Simulation summary

Within HSE06+SOC, free carriers (electrons) in Tl2C2O4 in P21/c, no. 14 is found to have a thermopower S with 1e+18 carriers/cm³ at 600 K of -723 μV K⁻¹, a thermopower S with 1e+19 carriers/cm³ at 600 K of -525 μV K⁻¹, a thermopower S with 1e+20 carriers/cm³ at 600 K of -330 μV K⁻¹ and a thermopower S with 1e+21 carriers/cm³ at 600 K of -154 μV K⁻¹.
Free carriers (electrons) in TiSe5 in Cmcm, no. 63 was studied in r²SCAN+SOC (remark: The undoped crystal's own electrons and holes change the coefficient by 10 μV/K or more up to 10¹⁹ per cm³ at 300 K, up to 10²⁰ at 600 K and up to 10²⁰ at 900 K, and the second set's often at heavier doping and lower temperature too. Those values hang on the gap, and on giving electrons and holes the same relaxation time. r2SCAN usually makes a gap too narrow. HSE06 gives these bands a gap of 0.13 eV), where its thermopower S with 1e+18 carriers/cm³ at 300 K equals -94 μV K⁻¹, its thermopower S with 1e+19 carriers/cm³ at 300 K equals -243 μV K⁻¹, its thermopower S with 1e+20 carriers/cm³ at 300 K equals -129 μV K⁻¹ and its thermopower S with 1e+21 carriers/cm³ at 300 K equals -31 μV K⁻¹.
L12 ScIr3 in Pm-3m, no. 221 was studied in r2SCAN, where its F_vib(50 K) equals 27 meV per atom, its F_vib(100 K) equals 23 meV per atom, its F_vib(200 K) equals 2 meV per atom, its F_vib(298 K) equals -30 meV per atom, its F_vib(600 K) equals -172 meV per atom and its F_vib(1000 K) equals -420 meV per atom.
Within HSE06+SOC, holes in HgO in P3221 is found to have a thermopower S with 1e+18 carriers/cm³ at 900 K of 819 μV K⁻¹, a thermopower S with 1e+19 carriers/cm³ at 900 K of 621 μV K⁻¹, a thermopower S with 1e+20 carriers/cm³ at 900 K of 423 μV K⁻¹ and a thermopower S with 1e+21 carriers/cm³ at 900 K of 227 μV K⁻¹.
Within r²SCAN+SOC, free carriers (electrons) in NbIrS4 in Pmn21, no. 31 (remark: The undoped crystal's own electrons and holes change the coefficient by 10 μV/K or more up to 10¹⁸ per cm³ at 300 K, up to 10¹⁹ at 600 K and up to 10²⁰ at 900 K, and the second set's often at heavier doping and lower temperature too. Those values hang on the gap, and on giving electrons and holes the same relaxation time. r2SCAN usually makes a gap too narrow. HSE06 gives these bands a gap of 0.85 eV) is found to have a largest ratio of power factor to scattering time at 300 K of 13 ×10¹⁰ W/(m K² s), a largest ratio of power factor to scattering time at 600 K of 27 ×10¹⁰ W/(m K² s) and a largest ratio of power factor to scattering time at 900 K of 38 ×10¹⁰ W/(m K² s).
Within r²SCAN+SOC, free carriers (electrons) in BOS in P1, no. 1 is found to have a thermopower S with 1e+18 carriers/cm³ at 300 K of -683 μV K⁻¹, a thermopower S with 1e+19 carriers/cm³ at 300 K of -485 μV K⁻¹, a thermopower S with 1e+20 carriers/cm³ at 300 K of -287 μV K⁻¹ and a thermopower S with 1e+21 carriers/cm³ at 300 K of -94 μV K⁻¹.
Within HSE06+SOC, BiSnBS4 in P21, no. 4 is found to have a Seebeck coefficient along the maximum-conductivity direction at zero doping and T = 900 K of 808 μV K⁻¹, a Seebeck coefficient S of the undoped material at 900 K along the axis of second-highest conductivity of -408 μV K⁻¹ and a zero-doping Seebeck coefficient at 900 K in the third most conductive principal direction of -479 μV K⁻¹.
Ca3Sn2O7 in Cmc21, no. 36 (T = 300 K) was studied in r2SCAN, where its cubic anharmonic force as a percentage of the harmonic force at classical thermal displacements equals 15, its four-phonon scattering as a percentage of all scattering of heat-carrying phonons equals 9 and its percentage of lattice thermal conductivity from wave-like tunnelling equals 13.